Calculated properties

Crystal	Space group	Method	Remark	Result
BiY₃Li₄Se₈	R-3m	DFT (r2SCAN)	-	highest phonon frequency ω_max 309 cm⁻¹; highest zone-center longitudinal optical phonon frequency 308 cm⁻¹; mean vibrational frequency 138 cm⁻¹; Debye temperature θD from the average phonon frequency 265 K; largest phonon band gap 0 cm⁻¹; vibrational energy at 0 K 25.7 meV/atom
Ti₂MnO₅	C2/c	r2SCAN+U	-	highest phonon frequency ω_max 844 cm⁻¹; highest zone-center longitudinal optical phonon frequency 836 cm⁻¹; mean vibrational frequency 367 cm⁻¹; Debye temperature θD from the average phonon frequency 705 K; largest phonon band gap 0 cm⁻¹; vibrational energy at 0 K 68.3 meV/atom
PdSm₂BaO₅	P4/mbm	DFT (r2SCAN)	-	highest phonon frequency ω_max 700 cm⁻¹; mean vibrational frequency 274 cm⁻¹; Debye temperature θD from the average phonon frequency 526 K; largest phonon band gap 124 cm⁻¹; vibrational energy at 0 K 51.0 meV/atom; specific heat capacity at constant volume cV (T = 298 K) 0.302 J/g·K
MnNb2S6	C2/m	r2SCAN+rVV10	may be too low, without LO-TO splitting	highest phonon frequency ω_max 422 cm⁻¹
zinc thiogallate (ZnGa₂S₄)	P-42m	DFT (r2SCAN)	-	highest phonon frequency ω_max 398 cm⁻¹; highest zone-center longitudinal optical phonon frequency 392 cm⁻¹; mean vibrational frequency 228 cm⁻¹; Debye temperature θD from the average phonon frequency 437 K; largest phonon band gap 36 cm⁻¹; vibrational energy at 0 K 42.4 meV/atom
La3MgBi5	P63/mcm	r2SCAN+rVV10	-	highest phonon frequency ω_max 233 cm⁻¹; mean vibrational frequency 88 cm⁻¹; Debye temperature θD from the average phonon frequency 169 K; largest phonon band gap 25 cm⁻¹; vibrational energy at 0 K 16.4 meV/atom; specific heat capacity at constant volume cV (T = 298 K) 0.148 J/g·K
NiAs-type titanium arsenide	P6₃/mmc	DFT (r2SCAN)	-	highest phonon frequency ω_max 292 cm⁻¹; mean vibrational frequency 199 cm⁻¹; Debye temperature θD from the average phonon frequency 381 K; largest phonon band gap 0 cm⁻¹; vibrational energy at 0 K 37.0 meV/atom; specific heat capacity at constant volume cV (T = 298 K) 0.374 J/g·K
BaP₃	P2₁/c	r2SCAN+rVV10	-	highest phonon frequency ω_max 462 cm⁻¹; mean vibrational frequency 220 cm⁻¹; Debye temperature θD from the average phonon frequency 422 K; largest phonon band gap 173 cm⁻¹; vibrational energy at 0 K 41.0 meV/atom; specific heat capacity at constant volume cV (T = 298 K) 0.384 J/g·K